reduced-density amorphous InGaZnO4 (ρ = 5.53 g cm⁻³), O atom (bonded to 1 In, 1 Ga and 2 Zn; 2.99 Å from the defect) at interstitial H (charge -1; as a hydroxyl; nearest metals Zn at 2.5 Å, Zn at 2.5 Å, Zn at 2.7 Å, Zn at 3.2 Å and Zn at 3.6 Å) by LAK on r2SCAN geometries (remark: such values missed their lab check; a learned potential made the glass; it may ionize in a larger cell; metals trap two of the electrons, and in HSE06 such forms are almost never as stable as charge +1; includes a lasting rearrangement of the glass) => ¹⁷O NMR quadrupolar coupling parameter C_Q -2.44 MHz